isolated slab with 6 metal-atom layers built from bulk P21/c HfO2 in the (-111) orientation, clean film with 1 Be on the Hf sublattice and 1 O vacancy per cell (A = 44 Å²), Be in the second-outermost cation layer by r2SCAN on r2SCAN+rVV10 geometries (remark: not checked against measurements) => solution energy (taking up wurtzite BeO and giving off monoclinic HfO2) 2.680 eV per Be, Δ(E_vac,near − E_vac,far) on doping (faces near to and far from the dopants) -0.02 eV